| compound | symmetry | functional | formation energy [eV/atom] |
|---|---|---|---|
| Co4(C2O4)(PO4)2·2H2O | #14 | r2SCAN+U+rVV10 | -1.61 |
| KIr2As2 | #139 | r2SCAN | -0.54 |
| La3Ni8Rh | #166 | r2SCAN | -0.33 |
| Y2NiPdO6 | #12 | r2SCAN+U | -2.40 |
| TbSb2O4Cl | #123 | r2SCAN | -2.21 |
| MnPtSbO6 | #7 | r2SCAN+U | -1.45 |
| LiPaAt6 | C2 | r2SCAN+rVV10 | -0.86 |
| BaCa2SbAs | #99 | r2SCAN+rVV10 | -1.23 |
| K3CeBi2Te6 | #12 | r2SCAN+rVV10 | -1.04 |
| Mg8In3Bi2 | #65 | r2SCAN | -0.13 |
| MnNi6Sb | P-6m2 | r2SCAN | -0.11 |
| Ti4CrRh3 | #123 | r2SCAN | -0.62 |
| Mn2Te3 | #12 | r2SCAN+rVV10 | -0.46 |
| K2SnSi3O9 | #146 | r2SCAN | -2.69 |
| K2Fe(HPO4)(H2PO4)F2 | #4 | r2SCAN+U | -2.22 |
| NiAuSe2 | R-3m | r2SCAN | -0.23 |